Simulation summary

K2Cr2AsS3 (R-3m) was studied in r2SCAN meta-GGA, where its average volume per atom equals 21.1 Å^3/atom.
Within r2SCAN meta-GGA, Sc2Mn2O7 (Fd-3m, No. 227) is found to have a density of 4.72 g/cm3, a ΔE vs. competing phases of -25 meV/atom and a cohesive energy (E_coh) of 6.00 eV per atom.